DFT results

Task: estimate the SevenNet-0 (machine-learned potential) result for trigonal CsKAsF₆ [#156].
Answer: elastic modulus C44 5.83 GPa, Poisson's ratio νH in the Hill approximation 0.285, polycrystalline longitudinal sound velocity 2.608 km s⁻¹, speed of sound (shear waves, polycrystal) 1.430 km s⁻¹ and Debye temperature derived from elastic moduli 177.2 K

Task: estimate the PET-OMat-S (machine-learned potential) result for Hf4RuCo [I422].
Answer: elastic modulus C44 13.88 GPa and Poisson's ratio νH in the Hill approximation 0.443

Q: What does PET-OMat-S (machine-learned potential) give for tetragonal intermetallic BaZnGa₃ [#107]?
A: The elastic modulus C44 is 30.49 GPa, the Poisson's ratio νH in the Hill approximation is 0.240, the polycrystalline longitudinal sound velocity is 3.614 km s⁻¹, the speed of sound (shear waves, polycrystal) is 2.114 km s⁻¹ and the Debye temperature derived from elastic moduli is 245.1 K.

Task: estimate the PET-OMAD-S (machine-learned potential) result for YAgAl [P-6m2].
Answer: elastic modulus C44 37.51 GPa, Poisson's ratio νH in the Hill approximation 0.272, polycrystalline longitudinal sound velocity 4.629 km s⁻¹, speed of sound (shear waves, polycrystal) 2.591 km s⁻¹ and Debye temperature derived from elastic moduli 311.3 K

Q: What does PET-OMAD-S (machine-learned potential) give for tetragonal PtTe₃ (platinum telluride) [#123]?
A: The elastic modulus C44 is 14.44 GPa and the Poisson's ratio νH in the Hill approximation is 0.371.

Task: estimate the MACE-MPA-0 (machine-learned potential) result for tetragonal intermetallic CaMg₂Pt₂ [#139].
Answer: elastic modulus C44 22.75 GPa, Poisson's ratio νH in the Hill approximation 0.340, polycrystalline longitudinal sound velocity 3.802 km s⁻¹, speed of sound (shear waves, polycrystal) 1.873 km s⁻¹ and Debye temperature derived from elastic moduli 227.5 K

Q: What does PET-MAD-S 1.6 (machine-learned potential) give for PbGe2 [I41/amd]?
A: The elastic modulus C44 is 27.54 GPa, the Poisson's ratio νH in the Hill approximation is 0.307, the polycrystalline longitudinal sound velocity is 3.468 km s⁻¹, the speed of sound (shear waves, polycrystal) is 1.830 km s⁻¹ and the Debye temperature derived from elastic moduli is 198.2 K.

Task: estimate the DFT-PBEsol result for LiOsF6 [P312].
Answer: elastic modulus C44 14.15 GPa, Poisson's ratio νH in the Hill approximation 0.256, polycrystalline longitudinal sound velocity 3.039 km s⁻¹, speed of sound (shear waves, polycrystal) 1.740 km s⁻¹ and Debye temperature derived from elastic moduli 249.1 K

Task: estimate the PET-MAD-S 1.6 (machine-learned potential) result for trigonal TiSi₃C₄ [#156].
Answer: elastic modulus C44 89.09 GPa, Poisson's ratio νH in the Hill approximation 0.226, polycrystalline longitudinal sound velocity 10.45 km s⁻¹, speed of sound (shear waves, polycrystal) 6.214 km s⁻¹ and Debye temperature derived from elastic moduli 920.9 K

Q: What does MACE-MPA-0 (machine-learned potential) give for ScTa2Ga4 [I4/mmm]?
A: The elastic modulus C44 is 49.30 GPa, the Poisson's ratio νH in the Hill approximation is 0.291, the polycrystalline longitudinal sound velocity is 4.643 km s⁻¹, the speed of sound (shear waves, polycrystal) is 2.522 km s⁻¹ and the Debye temperature derived from elastic moduli is 324.5 K.

Task: estimate the PET-MAD-S 1.6 (machine-learned potential) result for trigonal Mg₃Cd₃SeTe₅ [#156].
Answer: elastic modulus C44 8.80 GPa, Poisson's ratio νH in the Hill approximation 0.370, polycrystalline longitudinal sound velocity 3.331 km s⁻¹, speed of sound (shear waves, polycrystal) 1.512 km s⁻¹ and Debye temperature derived from elastic moduli 157.8 K

Task: estimate the MACE-MPA-0 (machine-learned potential) result for hexagonal Sc₂SeP [#194].
Answer: elastic modulus C44 67.57 GPa, Poisson's ratio νH in the Hill approximation 0.211, polycrystalline longitudinal sound velocity 6.240 km s⁻¹, speed of sound (shear waves, polycrystal) 3.778 km s⁻¹ and Debye temperature derived from elastic moduli 460.0 K

Task: estimate the PET-OMat-S (machine-learned potential) result for trigonal Hg₃STe₂ [#156].
Answer: elastic modulus C44 12.09 GPa, Poisson's ratio νH in the Hill approximation 0.340, polycrystalline longitudinal sound velocity 2.707 km s⁻¹, speed of sound (shear waves, polycrystal) 1.332 km s⁻¹ and Debye temperature derived from elastic moduli 138.0 K

Task: estimate the PET-OMat-S (machine-learned potential) result for hexagonal intermetallic HfTiCu₄Al₂ [#187].
Answer: elastic modulus C44 67.11 GPa, Poisson's ratio νH in the Hill approximation 0.272, polycrystalline longitudinal sound velocity 5.428 km s⁻¹, speed of sound (shear waves, polycrystal) 3.039 km s⁻¹ and Debye temperature derived from elastic moduli 411.3 K

Q: What does SevenNet-0 (machine-learned potential) give for rhombohedral Cd₂Pt₃Si (cadmium platinum silicide) [#166]?
A: The elastic modulus C44 is 10.44 GPa, the Poisson's ratio νH in the Hill approximation is 0.435, the polycrystalline longitudinal sound velocity is 3.672 km s⁻¹, the speed of sound (shear waves, polycrystal) is 1.247 km s⁻¹ and the Debye temperature derived from elastic moduli is 164.1 K.

Task: estimate the SevenNet-0 (machine-learned potential) result for trigonal TiTa₂SiC₄ [#156].
Answer: elastic modulus C44 34.48 GPa, Poisson's ratio νH in the Hill approximation 0.388, polycrystalline longitudinal sound velocity 5.893 km s⁻¹, speed of sound (shear waves, polycrystal) 2.523 km s⁻¹ and Debye temperature derived from elastic moduli 362.4 K